DFT results

r²SCAN predicts that an isolated Nb impurity in Co10GaB3 [Fm-3m, No. 225] has an enthalpy of dissolution per Nb atom of -1.31 eV, a solution energy of Nb at the solubility limit of 0.03 eV and a lattice volume change per dissolved niobium atom of 2.6 Å^3.

r²SCAN gives an isolated Nb impurity in Co3Pd [P6_3/mmc, No. 194] an enthalpy of dissolution per Nb atom of 0.02 eV, a solution energy of Nb at the solubility limit of 2.41 eV and a lattice volume change per dissolved niobium atom of 7.2 Å^3.

r²SCAN gives an isolated Nb impurity in Zr5TiN6 [C2/m, No. 12] an enthalpy of dissolution per Nb atom of -1.61 eV, a solution energy of Nb at the solubility limit of 0.03 eV and a lattice volume change per dissolved niobium atom of 1.9 Å^3.

r²SCAN gives a dilute Nb solute in V4SiC2 [Cmcm] an enthalpy of dissolution per Nb atom of -0.79 eV, a solution energy of Nb at the solubility limit of -0.15 eV and a lattice volume change per dissolved niobium atom of 4.7 Å^3.

r²SCAN predicts that an isolated Nb impurity in Ti2WRh9 [R3m, No. 160] has an enthalpy of dissolution per Nb atom of -2.27 eV, a solution energy of Nb at the solubility limit of -0.05 eV and a lattice volume change per dissolved niobium atom of 2.0 Å^3.

r²SCAN predicts that an isolated Nb impurity in Ti3B4 [Immm, No. 71] has an enthalpy of dissolution per Nb atom of -0.21 eV, a solution energy of Nb at the solubility limit of -0.03 eV and a lattice volume change per dissolved niobium atom of 1.8 Å^3.

r²SCAN predicts that an isolated Nb impurity in Hf5BN4 [I4/m, No. 87] has an enthalpy of dissolution per Nb atom of 0.68 eV, a solution energy of Nb at the solubility limit of 1.00 eV and a lattice volume change per dissolved niobium atom of -2.3 Å^3.

r²SCAN gives an isolated Nb impurity in V2Mo2C3 [C2/m, No. 12] an enthalpy of dissolution per Nb atom of -0.95 eV, a solution energy of Nb at the solubility limit of 0.13 eV and a lattice volume change per dissolved niobium atom of 1.6 Å^3.

r²SCAN predicts that an isolated Nb impurity in Zr3AlC [Cmcm, No. 63] has an enthalpy of dissolution per Nb atom of 0.32 eV, a solution energy of Nb at the solubility limit of 0.32 eV and a lattice volume change per dissolved niobium atom of -5.4 Å^3.

r²SCAN predicts that an isolated Nb impurity in TiIrSi [Pnma, No. 62] has an enthalpy of dissolution per Nb atom of -1.30 eV, a solution energy of Nb at the solubility limit of 0.03 eV and a lattice volume change per dissolved niobium atom of 1.2 Å^3.

r²SCAN gives an isolated Nb impurity in W3Mo [Fm-3m, No. 225] an enthalpy of dissolution per Nb atom of -0.43 eV, a solution energy of Nb at the solubility limit of 0.02 eV, a lattice volume change per dissolved niobium atom of 1.6 Å^3 and a binding energy E_b of the Nb–vacancy pair of 0.01 eV.

r²SCAN gives a dilute Nb solute in Ti8CN7 [Fm-3m] an enthalpy of dissolution per Nb atom of -0.74 eV, a solution energy of Nb at the solubility limit of 0.54 eV and a lattice volume change per dissolved niobium atom of 2.8 Å^3.

r²SCAN gives an isolated Nb impurity in alpha-Zr5Si4 an enthalpy of dissolution per Nb atom of -0.77 eV, a solution energy of Nb at the solubility limit of -0.13 eV and a lattice volume change per dissolved niobium atom of -5.8 Å^3.

r²SCAN gives a dilute Nb solute in GaTi8N4 [I4/m] an enthalpy of dissolution per Nb atom of -0.32 eV, a solution energy of Nb at the solubility limit of -0.32 eV and a lattice volume change per dissolved niobium atom of 3.2 Å^3.